{"compound": "(010) MoZnO4 surface", "space_group": "No. 14", "system": "slab thickness = 10.2 Å", "method": "r²SCAN+SOC", "ionization energy [eV]": 7.92}
{"compound": "(11-20) Mg2CaAsSb surface", "space_group": "No. 156", "system": "slab thickness = 11.2 Å", "method": "LDA", "ionization energy [eV]": 4.64}
{"compound": "In5PAs4", "space_group": "Imm2", "system": "(100) surface, 8.6 Å film", "method": "MS0", "ionization energy [eV]": 5.11}
{"compound": "Ga2AlAs3", "space_group": "C2", "system": "(100) surface, 6.0 Å film", "method": "r²SCAN", "ionization energy [eV]": 5.34}
{"compound": "(100) Zn3CdO4 surface", "space_group": "No. 121", "system": "slab thickness = 7.0 Å", "method": "PBEsol", "ionization energy [eV]": 6.42}
{"compound": "ScInZnSe3", "space_group": "P21/m", "system": "(010) surface, 7.7 Å film", "method": "PBEsol", "ionization energy [eV]": 4.91}
{"compound": "(100) Sn4PbSeTe4 surface", "space_group": "No. 139", "system": "slab thickness = 4.4 Å", "method": "HSE06", "ionization energy [eV]": 4.99}
{"compound": "(001) TiMnF6 surface", "space_group": "No. 225", "system": "slab thickness = 11.9 Å", "method": "r²SCAN+rVV10", "ionization energy [eV]": 6.62}
{"compound": "(100) In3N2P surface", "space_group": "No. 44", "system": "slab thickness = 5.6 Å", "method": "PBEsol", "ionization energy [eV]": 5.14}
{"compound": "(010) Al2TaTiC4 surface", "space_group": "No. 12", "system": "slab thickness = 6.2 Å", "method": "r²SCAN", "ionization energy [eV]": 5.03}
{"compound": "InSiTe3", "system": "sheet", "method": "HSE06", "ionization energy [eV]": 5.70}
{"compound": "Ag2MnCr2S6", "space_group": "C2/m", "system": "(110) surface, 10.1 Å film", "method": "LDA+U", "ionization energy [eV]": 5.48}
{"compound": "(11-20) AlGa3N4 surface", "space_group": "No. 160", "system": "slab thickness = 6.3 Å", "method": "optB88-vdW", "ionization energy [eV]": 5.87}
{"compound": "(010) Ba2GeNAs surface", "space_group": "No. 11", "system": "slab thickness = 8.4 Å", "method": "optPBE-vdW", "ionization energy [eV]": 3.17}
{"compound": "(001) ZnCdGe2O6 surface", "space_group": "No. 15", "system": "slab thickness = 10.6 Å", "method": "r²SCAN", "ionization energy [eV]": 7.09}
{"compound": "ZrSeHI", "space_group": "No. 160", "system": "2D sheet, 2 ML", "method": "rev-vdW-DF2", "remark": "doubtful", "ionization energy [eV]": 3.18}